According to ωB97M-V//ωB97X-D3(BJ), the vapor-phase conversion of ZrF4 and BCl3 into ZrClF3 and BCl2F by exchange of ligands (remark: not checked against measurements) has an enthalpy change from reactants to products at 298 K of -37.6 kJ/mol, a ΔG of reaction at 100 °C and 1 bar of -45.1 kJ/mol, a ΔG of reaction at 200 °C and 1 bar of -47.0 kJ/mol, a ΔG of reaction at 300 °C and 1 bar of -48.8 kJ/mol and a ΔG of reaction at 400 °C and 1 bar of -50.5 kJ/mol.
According to PBE0-D3(BJ)//ωB97X-D3(BJ), the gas-phase reaction between ReF6 and CH3 yielding ReF5 and CH3F by abstraction (remark: the same calculation in ωB97M-V missed its lab check on transition metals' reaction enthalpies; strong spin-orbit coupling is left out) has an enthalpy change from reactants to products at 298 K of -85.8 kJ/mol.
At the PBE0-D3(BJ)//ωB97X-D3(BJ) level, the gas-phase ligand exchange TiF4 + In(CH3)3 → Ti(CH3)F3 + In(CH3)2F (remark: not checked against measurements) shows an enthalpy change from reactants to products at 298 K of 68.0 kJ/mol.
At the PW6B95-D3(BJ)//ωB97X-D3(BJ) level, the gas-phase reaction between VCl4 and SiCl3 yielding VCl3 and SiCl4 by abstraction (remark: the same calculation in ωB97M-V missed its lab check on transition metals' reaction enthalpies) shows an enthalpy change from reactants to products at 298 K of -165.5 kJ/mol.
At the PBE0-D3(BJ)//ωB97X-D3(BJ) level, the formation of GeH3 and HF from GeH4 and a free F atom via gas-phase abstraction shows an enthalpy change from reactants to products at 298 K of -204.2 kJ/mol.
According to ωB97M-V//ωB97X-D3(BJ), the gas-phase protolysis SiH2ClF + HF → SiH2F2 + HCl has an enthalpy change from reactants to products at 298 K of -50.1 kJ/mol, a ΔG of reaction at 100 °C and 1 bar of -48.3 kJ/mol, a ΔG of reaction at 200 °C and 1 bar of -47.7 kJ/mol, a ΔG of reaction at 300 °C and 1 bar of -47.0 kJ/mol and a ΔG of reaction at 400 °C and 1 bar of -46.4 kJ/mol.
According to CCSD(T)//ωB97X-D3(BJ), the gas-phase formation of HfF2I2 and HI from HfFI3 and HF by protonolysis (remark: the same calculation in ωB97M-V missed its lab check on transition metals' reaction enthalpies) has an enthalpy change from reactants to products at 298 K of -31.7 kJ/mol.
At the r2SCAN-D4//ωB97X-D3(BJ) level, the gas-phase protolysis Ta(CH3O)I4 + CH3OH → Ta(CH3O)2I3 + HI (remark: the same calculation in ωB97M-V missed its lab check on transition metals' reaction enthalpies) shows an enthalpy change from reactants to products at 298 K of -56.3 kJ/mol.
According to ωB97M-V//ωB97X-D3(BJ), the gas-phase protolysis MoH2Cp2 + CH3CH(CH3)OH → MoH(CH3CH(CH3)O)Cp2 + H2 (remark: this method missed its lab check on transition metals' reaction enthalpies) has an enthalpy change from reactants to products at 298 K of 29.3 kJ/mol, a ΔG of reaction at 100 °C and 1 bar of 53.4 kJ/mol, a ΔG of reaction at 200 °C and 1 bar of 60.0 kJ/mol, a ΔG of reaction at 300 °C and 1 bar of 66.5 kJ/mol and a ΔG of reaction at 400 °C and 1 bar of 72.8 kJ/mol.
At the CCSD(T)//ωB97X-D3(BJ) level, the gas-phase formation of ZrClI3 and HCl from ZrCl2I2 and HI by protonolysis (remark: the same calculation in ωB97M-V missed its lab check on transition metals' reaction enthalpies) shows an enthalpy change from reactants to products at 298 K of 6.8 kJ/mol.
At the r2SCAN-D4//ωB97X-D3(BJ) level, the gas-phase protolysis Ga(CH3)3 + (CH3)3CNH2 → Ga((CH3)3CNH)(CH3)2 + CH4 shows an enthalpy change from reactants to products at 298 K of -69.3 kJ/mol.
According to PW6B95-D3(BJ)//ωB97X-D3(BJ), the gas-phase ligand exchange Co(Me-amd)2 + Zn(C2H5)2 → Co(Me-amd)(C2H5) + Zn(Me-amd)(C2H5) (Me-amd: N,N'-dimethylacetamidinate) (remark: not checked against measurements; a ground state's spin is unsure) has an enthalpy change from reactants to products at 298 K of 60.1 kJ/mol.
At the PW6B95-D3(BJ)//ωB97X-D3(BJ) level, the vapor-phase oxidative addition (OA) step Pt(CH3)2(CO) + CH3OH → PtH(CH3O)(CH3)2(CO) (remark: the same calculation in ωB97M-V missed its lab check on transition metals' reaction enthalpies; a species has a lower, rearranged form; the path may end in a higher isomer of the product) shows an enthalpy change from reactants to products at 298 K of 55.9 kJ/mol.
According to r2SCAN-D4//ωB97X-D3(BJ), the gas-phase ligand exchange TiHBr3 + BH3 → TiH2Br2 + BH2Br (remark: not checked against measurements) has an enthalpy change from reactants to products at 298 K of 116.6 kJ/mol.
At the r2SCAN-D4//ωB97X-D3(BJ) level, the gas-phase protolysis In(OH)Cl2 + H2O → In(OH)2Cl + HCl shows an enthalpy change from reactants to products at 298 K of 77.6 kJ/mol.
According to CCSD(T)//ωB97X-D3(BJ), the gas-phase formation of PtH4F2 and HF from PtH3F3 and H2 by protonolysis (remark: the same calculation in ωB97M-V missed its lab check on transition metals' reaction enthalpies; a species has a lower, rearranged form; strong spin-orbit coupling is left out; a species is a high-lying triplet, not what would really form) has an enthalpy change from reactants to products at 298 K of -127.5 kJ/mol.
According to r2SCAN-D4//ωB97X-D3(BJ), the gas-phase protolysis AlH2(CH3) + H2 → AlH3 + CH4 has an enthalpy change from reactants to products at 298 K of -9.4 kJ/mol.
At the ωB97M-V//ωB97X-D3(BJ) level, the gas-phase formation of SiHCl2N(CH3)2 and H2 from SiH2ClN(CH3)2 and HCl by protonolysis shows an enthalpy change from reactants to products at 298 K of -88.3 kJ/mol, a ΔG of reaction at 100 °C and 1 bar of -81.0 kJ/mol, a ΔG of reaction at 200 °C and 1 bar of -79.3 kJ/mol, a ΔG of reaction at 300 °C and 1 bar of -77.8 kJ/mol and a ΔG of reaction at 400 °C and 1 bar of -76.5 kJ/mol.
At the CCSD(T)//ωB97X-D3(BJ) level, the gas-phase ligand exchange VOCl3 + SiH(CH3)3 → VH(O)Cl2 + SiCl(CH3)3 (remark: not checked against measurements) shows an enthalpy change from reactants to products at 298 K of 18.5 kJ/mol.
According to r2SCAN-D4//ωB97X-D3(BJ), the gas-phase silylation Cu(dmap)2 + Si2H6 → Cu(SiH3)(dmap) + SiH3OCH(CH2N(CH3)2)(CH3) (dmap: 1-dimethylamino-2-propoxide) (remark: not checked against measurements) has an enthalpy change from reactants to products at 298 K of 24.5 kJ/mol.
According to ωB97M-V//ωB97X-D3(BJ), the vapor-phase conversion of ReCl5 to Re(N(CH3)2)Cl4 by ligand exchange with SiH3N(CH3)2 (byproduct SiH3Cl) (remark: not checked against measurements; strong spin-orbit coupling is left out) has an enthalpy change from reactants to products at 298 K of -104.0 kJ/mol, a ΔG of reaction at 100 °C and 1 bar of -102.7 kJ/mol, a ΔG of reaction at 200 °C and 1 bar of -101.8 kJ/mol, a ΔG of reaction at 300 °C and 1 bar of -100.8 kJ/mol and a ΔG of reaction at 400 °C and 1 bar of -99.8 kJ/mol.
At the PW6B95-D3(BJ)//ωB97X-D3(BJ) level, the formation of Co(PF3)4 and HCl from CoH(PF3)4 and a free Cl atom via gas-phase abstraction (remark: the same calculation in ωB97M-V missed its lab check on transition metals' reaction enthalpies) shows an enthalpy change from reactants to products at 298 K of -157.1 kJ/mol.
At the RPBE//PBE0-D3(BJ) level, the gas-phase reaction CH2CCHCHCHCCH → CH2CCHCCCCH + H2 (remark: not checked against measurements) shows a molar enthalpy of reaction at 298 K of 151.5 kJ/mol.
At the ωB97M-V//ωB97X-D3(BJ) level, the gas-phase formation of Sn(CH3S)Cl and HCl from SnCl2 and CH3SH by protonolysis shows an enthalpy change from reactants to products at 298 K of 35.4 kJ/mol, a ΔG of reaction at 100 °C and 1 bar of 42.4 kJ/mol, a ΔG of reaction at 200 °C and 1 bar of 44.4 kJ/mol, a ΔG of reaction at 300 °C and 1 bar of 46.4 kJ/mol and a ΔG of reaction at 400 °C and 1 bar of 48.3 kJ/mol.
At the ωB97M-V//ωB97X-D3(BJ) level, the vapor-phase conversion of SiH(CH3)3 and SiCl(CH3)3 into SiHCl(CH3)2 and Si(CH3)4 by exchange of ligands (remark: not checked against measurements) shows an enthalpy change from reactants to products at 298 K of 6.2 kJ/mol, a ΔG of reaction at 100 °C and 1 bar of 7.5 kJ/mol, a ΔG of reaction at 200 °C and 1 bar of 7.7 kJ/mol, a ΔG of reaction at 300 °C and 1 bar of 8.0 kJ/mol and a ΔG of reaction at 400 °C and 1 bar of 8.3 kJ/mol.
According to PW6B95-D3(BJ)//ωB97X-D3(BJ), the gas-phase formation of Ga(CH3O)2(CH3) and CH4 from Ga(CH3O)(CH3)2 and CH3OH by protonolysis has an enthalpy change from reactants to products at 298 K of -74.5 kJ/mol.
At the CCSD(T)//ωB97X-D3(BJ) level, the formation of W(OH)(SH)F4 from WOF4 and H2S via gas-phase addition (remark: not checked against measurements) shows an enthalpy change from reactants to products at 298 K of 48.8 kJ/mol.
At the CCSD(T)//ωB97X-D3(BJ) level, the gas-phase protolysis Ga(CH3)I2 + HI → GaI3 + CH4 shows an enthalpy change from reactants to products at 298 K of -119.7 kJ/mol.
According to r2SCAN-D4//ωB97X-D3(BJ), gas-phase protolytic ligand exchange between WF6 and CH3C(O)OH forming W(CH3C(O)O)F5 and HF (remark: the same calculation in ωB97M-V missed its lab check on transition metals' reaction enthalpies) has an enthalpy change from reactants to products at 298 K of 43.3 kJ/mol.
According to r2SCAN-D4//ωB97X-D3(BJ), the gas-phase reaction between SiCl(CH3)3 and CF3 yielding SiCl(CH2)(CH3)2 and CHF3 by abstraction has an enthalpy change from reactants to products at 298 K of -12.8 kJ/mol.
According to PW6B95-D3(BJ)//ωB97X-D3(BJ), the gas-phase protolysis HfI4 + HCOOH → Hf(HCOO)I3 + HI (remark: the same calculation in ωB97M-V missed its lab check on transition metals' reaction enthalpies) has an enthalpy change from reactants to products at 298 K of -6.5 kJ/mol.
According to r2SCAN-D4//ωB97X-D3(BJ), the gas-phase protolysis HfI4 + CH3C(O)OH → Hf(CH3C(O)O)I3 + HI (remark: the same calculation in ωB97M-V missed its lab check on transition metals' reaction enthalpies) has an enthalpy change from reactants to products at 298 K of -28.2 kJ/mol.